| crystal | symmetry | case | theory | remark | result |
|---|---|---|---|---|---|
| CsUAuTe3 | Cmcm | +1.2% biaxial strain in the (010) plane | r2SCAN | doubtful: the cells may be in different spin or electronic states, so their differences needn't come from the stated change | calculated energy gap 0.42 eV |
| monoclinic SnReS4 | C2/m, monoclinic | - | rVV10 | - | DOS within ~0.2 eV of EF 0.632 states/eV per atom; spin polarisation in the vicinity of the Fermi level 43.90 %; max. atomic spin moment ms 0.726 Bohr magnetons |
| orthorhombic Au9CuAg2 | Cmmm, orthorhombic | - | r2SCAN | - | cell volume per atom 17.0 A^3/atom |
| tetragonal RbCuSi2 | P42/mmc, tetragonal | - | PBEsol | doubtful: it relaxed to a cell whose proportions differ from the given one's by over 8% | average electron effective mass 0.10 m_e |
| rhombohedral Bi8Te3 | R-3m, rhombohedral | under biaxial strain of -0.5% in the (0001) plane | mBEEF | - | E_strain 0.376 meV/atom; average in-plane stress (tensile positive) -0.354 GPa |
| orthorhombic CuOI | Pna21, orthorhombic | - | PBEsol0 | - | calculated lowest direct bandgap 1.082 eV |
| C18H14N2S4 | P21/c | +1% biaxial strain in the (100) plane | r2SCAN+D3(BJ) | doubtful | average electron effective mass 3.44 m_e |
| W2Mo8AlNi | P-1 | - | r2SCAN | - | lattice parameter along the a axis 5.130 Å; b lattice parameter 6.310 Å; c 6.803 Å; ρ 11.08 g/cm3; average distance from each atom to its closest neighbor 2.670 Å |
| tetragonal Si3Ge2Sn | I-4m2, tetragonal | - | AM05 | - | ΔHf 0.07 eV per atom |
| rhombohedral Zr2VFe3 | R-3m, rhombohedral | ↑↑↓ | PBEsol | - | cell volume per atom 13.9 A^3/atom |
| tetragonal Sc2FeAl4Si2 | I4/mmm, tetragonal | - | HSEsol | - | DOS within ~0.2 eV of EF 0.342 states/eV per atom; GH 67.12 GPa; Young's modulus E in the Hill approximation 167.8 GPa; C11 192.0 GPa; C12 76.37 GPa; C13 61.59 GPa |
| trigonal Mo4TiSSe9 | P3m1, trigonal | - | r2SCAN+rVV10 | - | cell volume per atom 20.5 A^3/atom |
| orthorhombic FeCo2Ni5 | Cmmm, orthorhombic | - | HISS | - | magnetic moment 1.32 Bohr magnetons per atom |
| cubic YW4Cu3O12 | Im-3, cubic | - | r2SCAN | - | ΔHf -1.81 eV per atom |
| orthorhombic Sr2Sc2O5 | Pbam, orthorhombic | 6 GPa | r2SCAN | - | lattice parameter along the a axis 5.642 Å; b lattice parameter 10.68 Å; c 4.086 Å; ρ 4.657 g/cm3; average distance from each atom to its closest neighbor 2.107 Å; ⟨dNN⟩ (Sr site, 8-fold coordination) 2.677 Å |
| ZrAgF6 | Fm-3m | - | r2SCAN | - | DOS within ~0.2 eV of EF 0.736 states/eV per atom |
| trigonal Cd2HgSe3 | P3m1, trigonal | - | r2SCAN | - | GH 14.70 GPa; Young's modulus E in the Hill approximation 40.27 GPa; C11 76.48 GPa; C12 41.74 GPa; C13 36.59 GPa |
| orthorhombic CoPt2Al2 | Imm2, orthorhombic | constrained to the CoAg2Al2 lattice | r2SCAN | - | magnetic moment 0.32 Bohr magnetons per atom |
| In5AlSb6 | Pm | - | HSE06 | - | calculated lowest direct bandgap 0.571 eV |
| tetragonal FeTl2 | I41/amd, tetragonal | - | PET-OMat-S (machine-learned potential) | - | cell volume per atom 23.1 A^3/atom |
| tetragonal TaWNi12Ga2 | I4/mmm, tetragonal | - | SG4 | - | calculated energy gap 0.00 eV |
| tetragonal Y5LiIn4 | P4/mmm, tetragonal | - | BLYP | - | calculated energy gap 0.00 eV |
| triclinic C12H12N2Te2 | P-1, triclinic | 3 GPa | HSE06+D3 | - | calculated energy gap 1.97 eV |
| tetragonal CrPd | P4/mmm, tetragonal | - | WC | - | calculated energy gap 0.00 eV |